1. Pd6AuZn (space group Fm-3m, No. 225): DFT (r2SCAN) mass density 12.45 g cm⁻³, energy relative to the most stable decomposition products 17 meV per atom, cohesive energy (E_coh) 3.88 eV/atom, electronic DOS g(E_F) 0.96 per eV per atom
2. HfCu6Si2 (space group P4/mmm, No. 123): r²SCANh mass density 8.79 g cm⁻³, energy relative to the most stable decomposition products 55 meV per atom